DFT results

At the PBEsol level, the zinc-blende gallium nitride(110) surface (space group F4̄3m) (20.7 Å thick) shows a conduction band minimum below the vacuum level of 4.3 eV. In experiments on GaN (P63mc), the electron affinity is 4.07 eV.
At the PBE0+D3(BJ) level, a neutral Al-on-In antisite in InAlO3 (space group R3m) (35-atom cell) shows a calculated largest Eg near the Fermi energy of 4.335 eV and a calculated energy gap between occupied and unoccupied states of 4.335 eV.
According to AM05, rhombohedral Tl₄C₂TeSe (space group R3m) (remark: doubtful: it includes the strain energy of another functional's geometry) has an enthalpy of formation of 0.9 eV atom⁻¹.
At the PBEsol level, the rhombohedral nickel(II) sulfide(112̄0) surface (4.7 Å thick) shows an average nearest-neighbor distance of 2.185 angstrom, a slab thickness between the outermost nuclei of 3.312 angstrom and a minimum distance between any two atoms of 2.183 angstrom.